Computed values

We ran DFT-r2SCAN on Ni replacing Si at the (113) twin boundary in C54-phase TiSi₂ (Si-site substitution at a distance of 1.8 Å from the boundary plane, 0.72 nm² per solute atom, lattice parameters ordered a < b < c) (remark: not checked against measurements) and found that its ΔE_seg from a substitutional site in bulk TiSi₂ (negative = attractive) is -0.70 eV. When the first transition state in the aqueous cleavage of the Si-C bond of Si(OH)F2-CH3 (a cluster model of a low-k organosilicate) by two HF (3 further explicit waters, etchant at 1 mol/L, its parts already together, associative path; at this point: 2 Si-F bonds form and 3 H transfers) is calculated with ωB97M-V/SMD//B3LYP-D4 (remark: a structure keeps a stray imaginary mode), the Si-C Wiberg bond order (bond to the leaving group) is 0.77, the intrinsic atomic orbital partial charge on the central silicon atom is 1.87 e and the IAO-derived partial atomic charge on the C being displaced is -0.92 e. We ran PBE0-D3(BJ)/SMD//B3LYP-D4 with 12 explicit outer waters on the electrode reaction [Cu(C₄H₅NO₄)(H₂O)₂] + e⁻ = [Cu(C₄H₅NO₄)(H₂O)]⁻ + H₂O in aqueous solution (ligand, in any protonation state: L-aspartate) (remark: the method's mean absolute error on like measurements is 0.19 V) and found that its standard reduction potential on the SHE scale is -0.07 V. We ran rev-vdW-DF2 on the surface step Ni(CH₂CHCH₂)₂* → Ni(CH₂CHCH₂)(CH₂CCH₂)* + H* on the Ni termination of δ-Ni₂Si(100) (cell axes b < a < c) covered beforehand with 2.9 CH₂CHCH₂ per nm² (surface cell area 1.05 nm²) (remark: the layer rearranges into a higher form than its reference, and a lower one may exist) and found that its C–H distance in the transition state, breaking bond is 1.50 Å, its magnitude of the TS imaginary frequency with the slab atoms held fixed is 797 1/cm, its transition-state net Bader charge of the adsorbate is -0.43 e and its E_ZPE(TS) − E_ZPE(IS) is -0.19 eV. We ran RPBE//r2SCAN+rVV10 on the reaction H(g) → H(surface) on SnO₂(110) (rutile), originally bare, carrying 3.1 adsorbed H per nm² (1.29 nm² surface cell) (remark: not checked against measurements; a rebuilt layer, which a real surface needn't reach; electrons probably enter the slab's conduction band, so it's sensitive to the cell and method; sensitive to the slab's thickness) and found that its integral reaction energy at this coverage, averaged from zero coverage is -3.28 eV. We ran r2SCAN+rVV10 on the reaction Si-C + CH3OH → Si-OCH3 + H-C of one molecule with one Si-C bond in amorphous SiBCN with 8 at.% H (Si₂₈B₂₄N₅₄C₈H₁₀ model) (transition state for one representative 1.9 Å Si–C bond, attacked Si coordinated by 2 N and 2 C, leaving C by 2 B and 2 Si at 95°, 115° and 130° to that bond) (remark: the glass is a bond-switching model; other bonds change too; the attacked bond doesn't fully break) and found that its atoms-in-molecules (AIM) charge on the Si undergoing attack is 2.93 e, its Bader charge on the leaving C atom is -2.42 e, its atoms-in-molecules (AIM) net charge of the molecule's oxygen is -1.30 e and its net Bader charge on the transferring H is 0.34 e. When H loss from AlH(CH₃)₂* to give Al(CH₃)₂* and H* on the Al-terminated (001) facet of θ-CuAl₂ already covered by 9.6 Cl adatoms per nm² (surface cell area 1.46 nm²) is calculated with optB88-vdW//rev-vdW-DF2 (remark: the same calculation in rev-vdW-DF2 missed its lab check on clean surfaces' barriers; the surface itself rearranges; the layer rearranges into a higher form than its reference, and a lower one may exist; the layer has a lower arrangement that the search missed; may include a further rebuilding of the surface), the E_a from the adsorbed reactant is 0.28 eV. When an O atom (neighbours Zn at 1.90 Å (which has 4 O), Zn at 1.98 Å (4 O), Zn at 2.22 Å (4 O), In at 2.32 Å (6 O)) in amorphous In-Zn oxide (In:Zn = 1:2) (defect-free, quenched sample 7, 1 eV broadening, energy scale calibrated to ZnO's measured peak) is calculated with r2SCAN with half a core hole (remark: not checked against measurements; a learned potential made the glass), the X-ray absorption cross-section σ at O K-edge peak 1 of 3 is 1.32 Mb, the X-ray absorption cross-section σ at the 2nd of 3 O K-edge peaks is 0.75 Mb and the photoabsorption cross-section σ at the 3rd of 3 O K-edge peaks is 0.54 Mb.